DFT results

compound; space group; case; functional; remark; result
decomposition of surface-bound Ru(C2H5) to surface-bound Ru(CH3CH) and hydrogen adatom on Ru(10-11); -; -; harmonic transition-state theory on optB88-vdW//rev-vdW-DF2; the same calculation in rev-vdW-DF2 missed its lab check on barriers; "log10 of the rate constant of the forward reaction in s⁻¹ at 200 °C 5.5; log10 of the rate constant of the forward reaction in s⁻¹ at 300 °C 6.6; log10 of the rate constant of the forward reaction in s⁻¹ at 400 °C 7.4; log10 of the reverse rate coefficient in s⁻¹ per surface site at 300 °C, for unit coverages of the reacting species 6.5"
O_i defect in amorphous In-Ga-Zn oxide, cation ratio In:Ga:Zn = 1:3:6; -; at a site where it rests at charge 0 as a peroxide ion, with O bonded to Ga at 1.95 Å, Zn at 2.00 Å, Zn at 2.23 Å, and O bonded to In at 2.31 Å, In at 2.36 Å; r²SCAN; "a learned potential made the glass; not checked against measurements, and a related check on crystals missed; a single hole may be bound too weakly; one site in one model"; "acceptor level (-1/0) below Ec 0.80 eV; acceptor level (-1/0) above Ev 0.60 eV"
adsorbed SiClI2 on Co/Si-terminated CoSi(100); -; -; r2SCAN+rVV10//rev-vdW-DF2; "the same calculation in rev-vdW-DF2 missed its lab check; the slab's lower magnetic state isn't used"; formation energy relative to HCl(g), SiH4(g), HI(g) and H2(g) -4.82 eV
reaction 7 Al(CH3)3(g) + TiI4(g) → Al3Ti(s) + 4 AlI(g) + 21 CH3(g); -; -; RPBE//rev-vdW-DF2; this method missed its lab check, putting depositions too far uphill; "electronic energy of reaction 39.50 eV; Gibbs free energy of reaction at 200 °C and 1 bar partial pressure of each gas 26.70 eV; Gibbs free energy of reaction at 300 °C and 1 bar partial pressure of each gas 24.43 eV; Gibbs free energy of reaction at 400 °C and 1 bar partial pressure of each gas 22.19 eV"
nucleophilic cleavage by F⁻ of the Si–N bond in the Si(NH2)2F-NHSiH3 cluster model of Si3N4 in aqueous media; -; 1 M etchant, 2 more waters treated explicitly, associative channel; ωB97M-V/C-PCM//B3LYP-D4; "this method missed its lab check; the change with temperature is unreliable; ωB97M-V's Si-N barriers are far below those from measured etch rates"; log₁₀(k_TST/s⁻¹) per bond (80 °C, [etchant] = 1 M) 2.0
cubic GaP; F-43m; scandium on a gallium site at an antiphase domain boundary lying on (110), after shear displacement parallel to the boundary plane, starting from the ideal structure, defect charge q = 0; HSE06 on r2SCAN geometries (VASP); "not checked against measurements; the reference site may not be converged"; "segregation energy at the site closest to the fault plane (negative = bound) 0.793 eV; ΔE_seg (most favorable site near the fault, negative = segregation favored) -0.165 eV"
(La, Al) co-substituted perovskite SrTiO3 (1 La on Sr sites and 1 Al on Ti sites per 4 formula units); -; single-domain (001) film at 0 K, biaxial strain of -3%, lowest-energy atomic arrangement found, space group P2, pseudocubic basis with a ≤ b, constant-strain values; r2SCAN+rVV10 with its own Born charges and ε∞; "this method missed its lab check; for one orientation of the dopants; omits the quantum motion that keeps real SrTiO3 non-polar"; "εs along a 42.6; static relative permittivity along the b axis 58.1; zero-frequency relative permittivity for E ∥ c 116"
OsO4 on α-cristobalite SiO2(101) with 4.9 single silanols per nm²; -; 0.61 intact molecules per nm²; r2SCAN+rVV10; -; "net QTAIM charge of the adsorbate -0.01 e; VL shift upon adsorption -0.08 eV"
SiCl2 on an unpassivated Si(100) wafer surface, p(2×2) with buckled dimers; -; 0.85 intact molecules per nm²; HSE06-D3//r2SCAN+rVV10; "the same calculation in r2SCAN+rVV10 missed its lab check; at best metastable, as a reacted form is lower in r2SCAN+rVV10"; Ead (negative values indicate attraction to the surface) -2.69 eV
a free-standing (101) film of 5 cation layers cut from tetragonal (P42/nmc) HfO2; -; indexed on a 3.6 × 3.6 × 5.2 Å cell, with 1 × (O added as a peroxide) on each face per 45 Å² cell; one-shot HSE06 on r2SCAN+rVV10 orbitals and geometries; "not checked against measurements; the k-mesh can miss a band edge"; "E_vac − E_VBM averaged over both surfaces 7.77 eV; mean electron affinity of the two faces 2.67 eV; theoretical energy gap (counting any surface states) 5.1 eV"
Zr; P63/mmc; interstitial C at the I2 stacking fault on (0001); r²SCAN; not checked against measurements; ΔE_seg, most favourable site in the fault, negative values favouring segregation -0.068 eV
polar Pca2₁ phase of Hf0.5Zr0.5O2 with 6.25 cat.% V and N on 3.12% of anion sites; -; zero stress, single Hf15Zr15V2O62N2 SQS, single domain, axis 1 ∥ long axis, axis 3 ∥ P (fluorite reference); HSE06; "not checked against measurements; functionals disagree widely"; e33 -1.48 C/m²
Mo(C6H6)(CO)(a) → Mo(C6H6)(a) + CO(a) on oxygen-precovered molybdenum (110) at 8.0 O nm⁻²; -; periodic surface cell of 1.12 square nanometres; harmonic transition-state theory on optB88-vdW//rev-vdW-DF2; "the same calculation in rev-vdW-DF2 missed its lab check on clean surfaces' barriers; the barrier may be too high, as the path starts above the reactants' lowest state; the layer rearranges into a higher form than its reference, and a lower one may exist"; log10 of the reverse rate coefficient in s⁻¹ per surface site at 300 °C, for unit coverages of the reacting species 6.5
adsorbate-free Ir (111) facet; -; "surface Ir atom (bonded to 9 Ir, and to C and W of the adsorbate; 0.2 Å above the adsorbate-free surface's top heavy atom) beside reacted W(CO)6 (split into C4O4W (on Ir) and 2 × CO (on Ir)), at a coverage of 0.98/nm²"; r2SCAN ΔSCF on r2SCAN+rVV10 geometries; "its lab check passed, but had no case like this; other products may be lower"; "Ir 4f7/2 XPS peak position on a Fermi-referenced binding-energy scale calibrated with one measured line 60.75 eV; Ir 4f7/2 CLS relative to the substrate component -0.06 eV; initial-state contribution to the substrate-referenced iridium 4f7/2 binding-energy shift -0.27 eV; Ir 4f7/2 core-level shift from the substrate line (final-state part only) 0.21 eV"
originally unterminated anatase TiO2(101) in which 5.2 oxygen atoms per nm² have each been exchanged for 2 chlorine; -; removal of one surface atom as TiCl4(g), in-plane supercell area: 1.16 nm2; rev-vdW-DF2//r2SCAN+rVV10; "not checked against measurements; an upper bound"; lowest-energy removal cost among the sites examined, any ligands taken off the surface 1.50 eV
the gas-phase reaction VEtCl3 → VCl3 + Et; -; -; a collision-limit estimate on CCSD(T)//PBE0-D3(BJ); "not checked against measurements; the program warned about an electronic state"; "upper-bound log10 k(p→∞) at 200 °C, with k in s⁻¹ -2.4; upper-bound log10 k(p→∞) at 300 °C, with k in s⁻¹ 1.4; upper-bound log10 k(p→∞) at 400 °C, with k in s⁻¹ 4.0"
adsorbate-free TiN(100) versus a-Si3N4 with coverages of 4.3 NH2 nm⁻² and 4.3 NH nm⁻²; -; "initial uptake of tricarbonyl(trimethylenemethane)ruthenium after the inhibitor CF3COOH (100 Pa; a layer with a one-molecule gap in each cell wherever it stays), at 10 Pa precursor"; transition-state theory on optB88-vdW//r2SCAN+rVV10 (no better than guessing on published processes); "r2SCAN+rVV10 missed its lab check on sticking probabilities; first steps on ideal surfaces, not a film's selectivity; one patch of a glass that a learned potential made; the limits are for a further step that takes 1 s or no time; the slab has a lower form; this approach missed its lab check on selectivity; uptake on Si3N4 is rough; uptake on TiN(100) is rough"; "lower limit of the base-10 logarithm of the rate of uptake on TiN(100) relative to that on Si3N4 at 150 °C -13.3; lower limit of the base-10 logarithm of the rate of uptake on TiN(100) relative to that on Si3N4 at 250 °C -13.3; lower limit of the base-10 logarithm of the rate of uptake on TiN(100) relative to that on Si3N4 at 350 °C -13.3; upper limit of log10 of the uptake rate on TiN(100) over that on Si3N4 at 150 °C 4.6; upper limit of log10 of the uptake rate on TiN(100) over that on Si3N4 at 250 °C 3.5; upper limit of log10 of the uptake rate on TiN(100) over that on Si3N4 at 350 °C 2.6"
Ag; Fm-3m; free-standing 3.08 nm thick (100) film, 15 atomic layers; PBEsol + non-self-consistent spin-orbit coupling on rescaled r2SCAN geometries; -; density of states at the Fermi level 0.266 states/(eV atom)
Bi (single atom) / free-standing pristine 1L 1H-WSe2; -; TS for passing through the sheet; r2SCAN+rVV10; -; "distance of the atom from the monolayer mid-plane 1.39 Å; Bader charge of Bi 0.51 e; Hirshfeld spin moment of Bi 0.20 μ_B; total magnetic moment 1 μ_B; nearest-neighbor Bi–Se distance 2.54 Å; nearest-neighbor Bi–W distance 2.69 Å"
Si vacancy on Pt-terminated I4/mmm Pt2Si(101); -; unreconstructed surface, lowest-energy termination; r2SCAN + transition-state theory with r2SCAN vibrations; "this method missed its lab check on pure metals' adatoms; a lower path may exist; this ideal face wouldn't be stable in equilibrium"; "log10 of the defect diffusivity along [010] in cm²/s at 300 °C -19.0; base-10 logarithm of the surface mass-transport coefficient δD in cm³ s⁻¹ in the [010] direction at 100 °C, stoichiometric material -59.5; base-10 logarithm of the surface mass-transport coefficient δD in cm³ s⁻¹ in the [010] direction at 300 °C, stoichiometric material -41.3; base-10 logarithm of the surface mass-transport coefficient δD in cm³ s⁻¹ in the [010] direction at 400 °C, stoichiometric material -36.3"
orthorhombic Si2CN4; Aea2; magnesium replacing silicon, μi = μi(pure element) for every species; HSE06; not checked against measurements; "defect formation energy at mid-gap 2.12 eV; preferred defect charge q with the electron chemical potential at mid-gap -2 e; defect formation energy at the valence band maximum (q = 0) 5.60 eV; defect formation energy at the valence band maximum (q = -1) 6.39 eV; defect formation energy at the valence band maximum (q = -2) 7.93 eV"
Al5W; P6322; Al on W's site paired with one W vacancy; RPBE; "the same calculation in r2SCAN missed its lab check on diffusion in compounds; its lowest form is Al vacancy plus 2 × Al on W's site"; "in-plane migration energy Em (⊥ c) 4.26 eV; basal-plane diffusion activation energy Q, E_f + Em, stoichiometric composition at 300 °C 7.04 eV; migration energy in the basal plane, referenced to the lowest-energy metastable state on the migration path 3.88 eV; saddle-point energy relative to the unreconstructed defect, in the basal plane 4.05 eV; migration barrier along c 4.30 eV; c-axis diffusion activation energy Q, E_f + Em, stoichiometric composition at 300 °C 7.09 eV"
reaction CoOI2(g) + e⁻ → CoOI⁻(g) + I(g); -; -; ωB97M-V//ωB97X-D3(BJ); "not checked against measurements; a ground state's spin is unsure"; Eth (thermochemical, 0 K) -2.41 eV
rutile TiO2 with 1 Hf for Ti in 8 formula units; -; stress-free, space group C2/m, the ideal rutile cell's axes a ≤ b; LDA; "the same calculation in r2SCAN+rVV10 missed its lab check; undoped rutile TiO2 comes out much too soft"; "soft-mode wavenumber along a 49 1/cm; b-axis soft-mode frequency 49 1/cm; wavenumber of the soft transverse optical phonon polarised along c 84 1/cm; fraction of the a-axis ionic permittivity due to the soft mode 0.35; relative weight of the soft mode in the phonon part of the permittivity (E ∥ b) 0.35; soft-mode fraction of the ionic dielectric constant along c 0.46"